Simulation summary

## Bi3 Ge6 Mo1 O18 (P3)
a learned potential, harmonic, on a structure that the potential relaxed and DFT didn't results
MLIP-predicted lowest ω<sub>opt</sub>(Γ) (< 0 if imaginary): 61 cm-1
ML-potential frequency of the top Gamma-point phonon excluding the LO shift: 928 cm-1
phonon ω<sub>min</sub> over cell-doubling q (ML potential, < 0 if imaginary): 27 cm-1
wavenumber of the largest imaginary mode from a machine-learned force field (written as negative, 0 if absent): 0 cm-1
highest phonon wavenumber calculated with a machine-learning force field: 948 cm-1
average phonon frequency from a machine-learning interatomic potential: 381 cm-1

## Ca8 Cr7 F40 Sb1 (P-1)
a learned potential, harmonic, on a structure that the potential relaxed and DFT didn't results
MLIP-predicted lowest ω<sub>opt</sub>(Γ) (< 0 if imaginary): -108 cm-1
ML-potential frequency of the top Gamma-point phonon excluding the LO shift: 637 cm-1
phonon ω<sub>min</sub> over cell-doubling q (ML potential, < 0 if imaginary): -113 cm-1
wavenumber of the largest imaginary mode from a machine-learned force field (written as negative, 0 if absent): -113 cm-1
highest phonon wavenumber calculated with a machine-learning force field: 675 cm-1

## Ge53 Mn1 (F-43m), element: Mn
a learned potential, harmonic, on a structure that the potential relaxed and DFT didn't results
MLIP-predicted lowest ω<sub>opt</sub>(Γ) (< 0 if imaginary): 55 cm-1
ML-potential frequency of the top Gamma-point phonon excluding the LO shift: 299 cm-1
phonon ω<sub>min</sub> over cell-doubling q (ML potential, < 0 if imaginary): 36 cm-1
wavenumber of the largest imaginary mode from a machine-learned force field (written as negative, 0 if absent): 0 cm-1
highest phonon wavenumber calculated with a machine-learning force field: 299 cm-1
average phonon frequency from a machine-learning interatomic potential: 193 cm-1

## O5 Sc2 Si1 (C2/c)
a learned potential, harmonic, on a structure that the potential relaxed and DFT didn't results
MLIP-predicted lowest ω<sub>opt</sub>(Γ) (< 0 if imaginary): 124 cm-1
ML-potential frequency of the top Gamma-point phonon excluding the LO shift: 1010 cm-1
phonon ω<sub>min</sub> over cell-doubling q (ML potential, < 0 if imaginary): 71 cm-1
wavenumber of the largest imaginary mode from a machine-learned force field (written as negative, 0 if absent): 0 cm-1
highest phonon wavenumber calculated with a machine-learning force field: 1084 cm-1
average phonon frequency from a machine-learning interatomic potential: 461 cm-1

## O8 Pb2 Ti3 (C2/m)
a learned potential, harmonic, on a structure that the potential relaxed and DFT didn't results
MLIP-predicted lowest ω<sub>opt</sub>(Γ) (< 0 if imaginary): 73 cm-1
ML-potential frequency of the top Gamma-point phonon excluding the LO shift: 693 cm-1
phonon ω<sub>min</sub> over cell-doubling q (ML potential, < 0 if imaginary): -27 cm-1
wavenumber of the largest imaginary mode from a machine-learned force field (written as negative, 0 if absent): -32 cm-1
highest phonon wavenumber calculated with a machine-learning force field: 738 cm-1

## Ca2AgTaO6 (P21/m)
a learned potential, harmonic, on a structure that the potential relaxed and DFT didn't results
MLIP-predicted lowest ω<sub>opt</sub>(Γ) (< 0 if imaginary): 83 cm-1
ML-potential frequency of the top Gamma-point phonon excluding the LO shift: 881 cm-1
phonon ω<sub>min</sub> over cell-doubling q (ML potential, < 0 if imaginary): 37 cm-1
wavenumber of the largest imaginary mode from a machine-learned force field (written as negative, 0 if absent): 0 cm-1
highest phonon wavenumber calculated with a machine-learning force field: 881 cm-1
average phonon frequency from a machine-learning interatomic potential: 340 cm-1